formula & symmetry & case & theory & remark & result \\
\hline
wurtzite ZnO & - & In substitutional on Zn complexed with a missing O atom, spin magnetic moments of 0 and 1 μB in charge states +3 and +2, respectively, metastable in charge state +2 & DD-r2SCAN & one charge is never the lowest (negative U); the pair isn't bound at some charges & generalized coordinate change ΔQ, charge states +3/+2 10.40 amu^½ Å; maximum ionic displacement between the +3 and +2 charge states 0.88 Å \\
Si2N2O & Cmc21 & P on Si's site, net spin 1 μB at charge 0 and 0 μB at charge -1 & DD-r2SCAN & one charge is never the lowest (negative U); it has rearranged away from the named sites & generalized coordinate change ΔQ, charge states 0/-1 6.85 amu^½ Å; maximum ionic displacement between the 0 and -1 charge states 1.02 Å \\
an O vacancy near the interface of amorphous SiO2 on monolayer MoS2 & - & 7.5 Å into the amorphous SiO2 from interface 1, at a site bonded to 2 Si & HSE06+D3(BJ) & one site in one model; a metastable level; includes a wider rearrangement of the stack; not converged with the cell's size; this method missed its lab check; includes rebonding & offset ΔQ of the potential energy minima in the configuration coordinate diagram, +2/+1 17.5 amu^½ Å \\
zinc-blende GaP & F-43m & Ti on Ga's site, net spin 1 μB at charge 0 and 2 μB at charge -1 & r2SCAN & - & generalized coordinate change ΔQ, charge states 0/-1 0.95 amu^½ Å; maximum ionic displacement between the 0 and -1 charge states 0.03 Å \\
2H-AlN & - & Sr substitutional on Al, N↑ − N↓ equivalent to 2 μB at q = +1 and 1 μB at q = 0 & r2SCAN & - & generalized coordinate change ΔQ, charge states +1/0 1.76 amu^½ Å; maximum ionic displacement between the +1 and 0 charge states 0.14 Å \\
H interstitial defect near the Al$_2$O$_3$–Al$_{0.25}$Ga$_{0.75}$N(0001) interface & - & 4.6 Å into amorphous Al$_2$O$_3$ from interface 2, N face (000$\bar{1}$) of Al$_{0.25}$Ga$_{0.75}$N against Al$_2$O$_3$, bonded to 1 O at charge +1 and to 1 Al at charge -1 & HSE06 & one site in one model; one charge is only metastable; its depth differs with its charge; this method missed its lab check; includes rebonding & offset ΔQ of the potential energy minima in the configuration coordinate diagram, +1/0 3.9 amu^½ Å \\
HfZrO4 & Pc & La on Zr's site next to a vacancy of O, on the O site with 1 Hf + 2 Zr neighbours at a mean 2.11 Å, net spin 1 μB at charge +2 and 0 μB at charge +1 & DD-r2SCAN & - & generalized coordinate change ΔQ, charge states +2/+1 3.13 amu^½ Å; maximum ionic displacement between the +2 and +1 charge states 0.22 Å \\
diamond cubic Si & Fd-3m & Al on Si's site next to Al on Si's site, net spin 0 μB at charge 0 and 1 μB at charge -1 & DD-r2SCAN & - & generalized coordinate change ΔQ, charge states 0/-1 1.41 amu^½ Å; maximum ionic displacement between the 0 and -1 charge states 0.15 Å \\
zinc-blende GaAs & - & Ir substitutional on Ga, N↑ − N↓ equivalent to 1 μB at q = +1 and 2 μB at q = 0 & HISS & the spin is unsure & generalized coordinate change ΔQ, charge states +1/0 2.51 amu^½ Å; maximum ionic displacement between the +1 and 0 charge states 0.11 Å \\
In vacancy near the Al$_2$O$_3$/cation-terminated In$_{0.5}$Ga$_{0.5}$As(001) interface & - & 0.3 Å deep in In$_{0.5}$Ga$_{0.5}$As from its bottom cation-terminated (001) interface with Al$_2$O$_3$ (interface 2), site with 2 As and 3 O nearest neighbors & HSE06 & one site in one model; one charge is only metastable; the defect moves or rebonds away from this site; includes a wider rearrangement of the stack; not converged with the cell's size; this method missed its lab check; includes rebonding & offset ΔQ of the potential energy minima in the configuration coordinate diagram, +1/0 39.6 amu^½ Å \\
diamond (C) & - & substitutional N complexed with H in an interstitial position, N↑ − N↓ equivalent to 1 μB at q = +1 and 0 μB at q = 0 & HISS & - & generalized coordinate change ΔQ, charge states +1/0 0.64 amu^½ Å; maximum ionic displacement between the +1 and 0 charge states 0.13 Å \\
4H-SiC & - & Ge substitutional on Si complexed with a Si-on-C antisite, hk pair with h on the Si sublattice and k on the C sublattice, net magnetic moment 1 μB when the charge is +1 and 0 μB when it is 0 & HSE06 & the same atoms are lower as another defect & generalized coordinate change ΔQ, charge states +1/0 0.76 amu^½ Å; maximum ionic displacement between the +1 and 0 charge states 0.05 Å \\
monoclinic ZrO$_2$ & P2$_1$/c & Se substitutional on O, 3-fold Zr-coordinated O site, mean distance 2.09 Å, total magnetic moment 1 μB for q = +1 and 0 μB for q = 0 & r2SCAN & it has rearranged away from the named sites; one charge is never the lowest (negative U) & generalized coordinate change ΔQ, charge states +1/0 2.79 amu^½ Å; maximum ionic displacement between the +1 and 0 charge states 0.24 Å \\
β-Si3N4 & P63/m & C on Si's site next to C on Si's site, net spin 0 μB at charge 0 and 1 μB at charge -1, in a metastable form at charge -1 & r2SCAN & one charge is never the lowest (negative U); the pair isn't bound at some charges & generalized coordinate change ΔQ, charge states 0/-1 1.01 amu^½ Å; maximum ionic displacement between the 0 and -1 charge states 0.19 Å \\
tetragonal SrTiO$_3$ & I4/mcm & Cu substitutional on Ti, N↑ − N↓ equivalent to 2 μB at q = -1 and 1 μB at q = -2 & HISS & depends on the cell's size; may include a distortion of the host itself & generalized coordinate change ΔQ, charge states -1/-2 2.73 amu^½ Å; maximum ionic displacement between the -1 and -2 charge states 0.18 Å \\
alpha-quartz SiO2 & P3221 & Al on Si's site next to interstitial F, net spin 0 μB at charge 0 and 1 μB at charge -1 & HSE06 & the same atoms are lower as another defect & generalized coordinate change ΔQ, charge states 0/-1 9.82 amu^½ Å; maximum ionic displacement between the 0 and -1 charge states 1.84 Å \\